DFT results

alpha-oxygen (O) / HSE06+D3 / lowest optical phonon at the zone centre (negative if imaginary) 21.35 cm⁻¹
delafossite AgAlO2 in R-3m, at 6 GPa / LC-ωPBE / theoretical smallest direct gap 9.067 eV
Al₂C in P3̄m1 / MS0 / formation energy 0.23 eV per atom
Rh₃V in Pm3̄m, +1.2% uniaxial strain parallel to [001] / HISS (remark: without LO-TO splitting) / highest zone-center phonon 259 cm⁻¹